Calculated properties

When a SrGeF(11-20) slab (R-3m) (8.1 Å thick) is calculated with r2SCAN, the calculated smallest direct gap is 0.541 eV.